Calculated properties

compound & space group & method & result \\
\hline
Sc2AuSi2 & I4/mmm & r2SCAN & density 6.07 g/cm3; formation energy with respect to competing phases 325 meV/atom; energy of cohesion 4.66 eV atom⁻¹; electronic DOS g(E$_{F}$) 0.71 per eV per atom \\
Rb$_{2}$Br$_{3}$ClF$_{2}$ & I4mm & r2SCAN & density 3.43 g/cm3; formation energy with respect to competing phases 11 meV/atom; energy of cohesion 2.57 eV atom⁻¹ \\
TlCu$_{2}$I$_{3}$ & Cmcm & r2SCAN+rVV10 & density 6.30 g/cm3; formation energy with respect to competing phases 32 meV/atom; energy of cohesion 2.84 eV atom⁻¹ \\
Ti$_{3}$Mo$_{2}$Ga$_{3}$H & C2/m & r2SCAN & density 7.22 g/cm3; formation energy with respect to competing phases 92 meV/atom; energy of cohesion 4.36 eV atom⁻¹; electronic DOS g(E$_{F}$) 0.51 per eV per atom \\
PdP4 & P21/c & r2SCAN & density 4.50 g/cm3; energy of cohesion 3.78 eV atom⁻¹; electronic DOS g(E$_{F}$) 0.47 per eV per atom \\
GaThN & Cmcm & r2SCAN & density 8.36 g/cm3; formation energy with respect to competing phases -22 meV/atom; energy of cohesion 5.81 eV atom⁻¹; electronic DOS g(E$_{F}$) 0.24 per eV per atom \\
Na$_{2}$Tl$_{2}$SiSe$_{4}$ & P2$_{1}$2$_{1}$2 & r2SCAN+rVV10 & density 5.16 g/cm3; formation energy with respect to competing phases 54 meV/atom; energy of cohesion 3.29 eV atom⁻¹ \\
TaMoTe$_{4}$ & R3m & r2SCAN+rVV10 & density 8.20 g/cm3; formation energy with respect to competing phases 22 meV/atom; energy of cohesion 4.40 eV atom⁻¹; electronic DOS g(E$_{F}$) 0.27 per eV per atom \\
CaPbO3 & Cmcm & r2SCAN & density 7.36 g/cm3; formation energy with respect to competing phases 31 meV/atom; energy of cohesion 4.62 eV atom⁻¹ \\
NaZr$_{2}$H$_{3}$O$_{3}$ & R3m & r2SCAN+rVV10 & density 4.21 g/cm3; formation energy with respect to competing phases 112 meV/atom; energy of cohesion 5.15 eV atom⁻¹ \\
CdGaCl$_{5}$ & I$\bar{4}$ & r2SCAN+rVV10 & density 3.48 g/cm3; energy of cohesion 2.94 eV atom⁻¹ \\
LiTi$_{4}$Si$_{4}$ & Immm & r2SCAN & density 3.73 g/cm3; formation energy with respect to competing phases 189 meV/atom; energy of cohesion 4.86 eV atom⁻¹; electronic DOS g(E$_{F}$) 0.49 per eV per atom \\